## single gas-phase pair of neutral Sc and Ba atoms, lowest state identified, atoms colliding head-on, vs. initial relative kinetic energy
scalar-relativistic CCSD(T) results
remark: not checked against measurements
distance of closest approach (at 30 eV): 1.500 Å
distance of closest approach (at 100 eV): 1.160 Å
distance of closest approach (at 300 eV): 0.879 Å
distance of closest approach (at 1000 eV): 0.613 Å
distance of closest approach (at 3000 eV): 0.4285 Å